compound & space group & theory & rigidity modulus [GPa] & Young's modulus of elasticity [GPa] & Poisson ratio & D$_{calc}$ [g/cm³] & B [GPa] & Ranganathan–Ostoja-Starzewski anisotropy index \\
\hline
Al$_{13}$Pd$_2$ & P-1 & r2SCAN & 48.0 & 125 & 0.30 & 4.02 & 107 & 0.29 \\
AgCu$_7$ & P4/mmm & r2SCAN & 49.9 & 135 & 0.35 & 9.41 & 152 & 1.8 \\
Bi$_2$Co$_2$NbSc & Pmn2$_1$ & r2SCAN & 67.5 & 172 & 0.27 & 9.82 & 125 & 0.23 \\
CoLa$_3$SiS$_7$ & P6$_3$ & r2SCAN & 33.1 & 85.4 & 0.29 & 4.54 & 67.2 & 0.07 \\
IrScBi$_2$O$_8$ & Cmmm & r2SCAN & 64.2 & 166 & 0.29 & 8.23 & 128 & 2.4 \\
InMg$_5$La$_6$ & Cmmm & r2SCAN & 20.4 & 51.4 & 0.26 & 4.72 & 36.0 & 3.1 \\
V$_7$Ba$_8$O$_{22}$ & C2/m & r²SCAN+U & 44.6 & 116 & 0.30 & 5.42 & 95.3 & 0.22 \\
V$_4$ZnS$_8$ & F-43m & r2SCAN & 46.3 & 116 & 0.25 & 3.75 & 76.8 & 0.20 \\
Ni$_4$La$_3$Si$_2$ & C2/m & r2SCAN & 27.0 & 72.9 & 0.35 & 6.64 & 81.0 & 1.5 \\
TaMnO$_4$ & P-1 & r²SCAN+U & 81.2 & 211 & 0.30 & 7.51 & 164 & 0.69 \\
Nb$_2$SrKO$_6$F & Immm & r2SCAN & 41.5 & 106 & 0.27 & 4.27 & 66.9 & 2.7 \\
In$_2$Cu$_5$Ni & P4/mmm & r2SCAN & 30.0 & 83.9 & 0.40 & 9.26 & 135 & 7.9 \\
Sc4Zn2GaAl & R-3m & r2SCAN & 52.1 & 129 & 0.24 & 4.52 & 83.5 & 2.0 \\
Bi$_2$AuAgSr$_2$ & P-6m2 & r²SCAN+rVV10 & 26.0 & 65.5 & 0.26 & 8.45 & 41.1 & 0.48 \\
AlCo$_2$B$_2$ & Cmmm & r2SCAN & 118 & 303 & 0.28 & 6.25 & 227 & 0.30 \\
Y5Ir3 & P4/ncc & r2SCAN & 30.2 & 81.5 & 0.35 & 8.97 & 88.5 & 0.23 \\